DFT results

Th13N14 (P-1) by r2SCAN → formation enthalpy -1.7 eV atom⁻¹